Calculated properties

Calculations on the (101̄1) facet of TlSbTe₂ (thallium antimony ditelluride) in #166 (terminated by half a plane of Tl over Te, from the bulk band edges) with hybrid DFT (HSE06) yield an ionization potential (IP) of 4.34 eV.
Calculations on anti-Ruddlesden–Popper Ba₄As₂O with r²SCAN+rVV10 yield a nearest-neighbour bond length d(Ba–O) of 2.57 angstrom and a nearest-neighbour bond length d(Ba–As) of 3.26 angstrom.
Calculations on a selenium-on-sulfur antisite (Se_{S}) in BaLaAgSe₂S in #63 (at the chemical potential limit most favorable to the defect) with r²SCAN+rVV10 with HSE06 band edges yield a formation energy in the 0 charge state with the Fermi level at the valence band maximum of -0.02 eV.
Calculations on an yttrium–fluorine defect pair (Y_{Ge}–F_{O}) in alpha-quartz germanium(IV) oxide in #152 with PBE0 (remark: the host may rearrange around F_O–Y_Ge(+2)) yield a charge-state transition level (2+/1+) referenced to the VBM of 0.99 eV.
Calculations on the (010) surface of NaNd2OsO6 in P21/c (ending in O over O, from the bulk band edges) with DFT (r2SCAN) (remark: 4f levels left out) yield an electron affinity of 3.59 eV.
With DFT (r2SCAN), we obtain for a neutral aluminum-site vacancy (V_{Al}) in WAl₅ in #182 (6g site at (0.66, 0, 0), under Al-rich conditions) a formation energy of 1.81 eV.
Calculations on CuHgInTe₃ (100) in #8 (terminated by HgTe over CuTe and, on the other side, terminated by In over Te) with r²SCAN+rVV10 yield a γ_avg of 0.48 J m⁻² and a half the trace of the mean surface stress tensor (tensile positive) of 0.2 N/m.
With DFT (r2SCAN), we obtain for GdNiIn₂ (010) in #63 (terminated by Gd over 2 In) an isotropic part of the surface stress tensor (positive for tension) of 0.2 N/m.